Calculated properties

Calculations on one He atom in Hf₂Si₂O₅N₂ with an amorphous structure (at one cell's bottleneck, in a ring of 2 Hf, 2 Si, 1 N and 3 O atoms, centred 1.87 Å from the nearest atom of the undisturbed glass, closest contact He to O 2.06 Å) with r2SCAN on r2SCAN+rVV10 geometries (remark: not checked against measurements; a learned potential made the glass) yield a gas permeation barrier, taken as the maximum insertion energy along the easiest path through the glass with respect to the free gas of 1.42 eV and an energy barrier for diffusion along the easiest path through the glass (highest point minus lowest-energy site) of 1.42 eV.
With PBE0-D3(BJ) on r2SCAN+rVV10 geometries, we obtain for one Kr atom in amorphous SnO2 (at one cell's bottleneck, centred 1.55 Å from the nearest atom of the undisturbed glass, closest contact Kr to O 2.51 Å) (remark: not checked against measurements; a learned potential made the glass; bonds of the glass change; what the saddle joins is unconfirmed; one of the path's saddles is unconfirmed, so the barrier may be too low; a lower path may be missing; the top is approximate, as no saddle converged) a gas permeation barrier, taken as the maximum insertion energy along the easiest path through the glass with respect to the free gas of 6.44 eV and an energy barrier for diffusion along the easiest path through the glass (highest point minus lowest-energy site) of 3.44 eV.
With rev-vdW-DF2 on r2SCAN+rVV10 geometries, we obtain for one N2 molecule in Y₂Si₂O₇ with an amorphous structure (at one cell's bottleneck, in a ring of 4 Y, 2 Si and 6 O atoms, centred 1.15 Å from the nearest atom of the undisturbed glass, closest contact N to O 2.32 Å) (remark: not checked against measurements; a learned potential made the glass; bonds of the glass change; a lower path may be missing) a gas permeation barrier, taken as the maximum insertion energy along the easiest path through the glass with respect to the free gas of 3.24 eV and an energy barrier for diffusion along the easiest path through the glass (highest point minus lowest-energy site) of 2.63 eV.
Calculations on one Kr atom in Nb₂O₅ with an amorphous structure (at one cell's bottleneck, in a ring of 6 Nb and 6 O atoms, centred 1.84 Å from the nearest atom of the undisturbed glass, closest contact Kr to O 2.70 Å) with PBE0-D3(BJ) on r2SCAN+rVV10 geometries (remark: not checked against measurements; a learned potential made the glass) yield a gas permeation barrier, taken as the maximum insertion energy along the easiest path through the glass with respect to the free gas of 2.44 eV and an energy barrier for diffusion along the easiest path through the glass (highest point minus lowest-energy site) of 2.06 eV.
With r2SCAN on r2SCAN+rVV10 geometries, we obtain for one N2 molecule in amorphous Y2O3 (at one cell's bottleneck, in a ring of 4 Y and 4 O atoms, centred 1.4 Å from the nearest atom of the undisturbed glass, closest contact N to O 2.30 Å) (remark: not checked against measurements; a learned potential made the glass; bonds of the glass change; one of the path's saddles is unconfirmed, so the barrier may be too low; a lower path may be missing) a gas permeation barrier, taken as the maximum insertion energy along the easiest path through the glass with respect to the free gas of 3.65 eV and an energy barrier for diffusion along the easiest path through the glass (highest point minus lowest-energy site) of 3.01 eV.
Calculations on one He atom in CaMgSi₂O₆ with an amorphous structure (at one cell's bottleneck, in a ring of 1 Ca, 2 Mg, 3 Si and 6 O atoms, centred 1.65 Å from the nearest atom of the undisturbed glass, closest contact He to Ca 2.12 Å) with r2SCAN on r2SCAN+rVV10 geometries (remark: not checked against measurements; a learned potential made the glass; bonds of the glass change) yield a gas permeation barrier, taken as the maximum insertion energy along the easiest path through the glass with respect to the free gas of 0.87 eV and an energy barrier for diffusion along the easiest path through the glass (highest point minus lowest-energy site) of 0.81 eV.
Calculations on one He atom in GeSe₂ with an amorphous structure (one amorphous cell, at the diffusion path's bottleneck, nearest atom 2.46 Å from its center in the gas-free matrix, minimum penetrant–matrix distance He–Se 2.82 Å) with rev-vdW-DF2 on r2SCAN+rVV10 geometries (remark: not checked against measurements; a learned potential made the glass) yield a gas permeation barrier, taken as the maximum insertion energy along the easiest path through the glass with respect to the free gas of 0.26 eV and an energy barrier for diffusion along the easiest path through the glass (highest point minus lowest-energy site) of 0.31 eV.
With PBE0-D3(BJ) on r2SCAN+rVV10 geometries, we obtain for one H2O molecule in amorphous ZrSiO4 (at one cell's bottleneck, in a ring of 4 Zr, 3 Si and 7 O atoms, centred 2.29 Å from the nearest atom of the undisturbed glass, closest contact H to O 1.90 Å) (remark: not checked against measurements; a learned potential made the glass; for the intact gas, which may also react with the glass) a gas permeation barrier, taken as the maximum insertion energy along the easiest path through the glass with respect to the free gas of -0.15 eV and an energy barrier for diffusion along the easiest path through the glass (highest point minus lowest-energy site) of 1.09 eV.